Task: estimate the r²SCAN+rVV10 result for the etch step (*O)2SiF2 + ClF3(g) → (*O)SiF3 + *OClF2 (ClF3 breaking the Si-O back bond) on α-quartz SiO2(0001) surface with a coverage of 9.7 F per nm² (1.44 nm² slab cell).
Answer: new Si–F bond length in the product 1.57 Å and new O–Cl bond length in the product 1.83 Å